DFT results

With HSE06, we obtain for the Zr–vacancy complex (Zr$_{La}$–V$_{O}$) in hexagonal lanthanum oxide [P$\bar{3}$m1, No. 164] (charge-state-specific ground-state geometry) (remark: the supercell may bias an open shell's anisotropy; its two charges lie on unlike sites or axes; a charge isn't stable at this strain; not checked against measurements) a (+2/+1) charge transition level above the VBM at +2% biaxial strain in the (001) plane of 3.898 eV.
Calculations on [Cr(H$_2$PO$_4$)$_2$(H$_2$O)$_4$]+ (solvent: water) (octahedral, quartet, ligand bound by 2 phosphoryl O, protonated at phosphoryl O ×4; ligand, in any protonation state: phosphate) with B3LYP-D4/C-PCM with no outer waters yield a highest harmonic vibrational frequency of 3793 cm-1.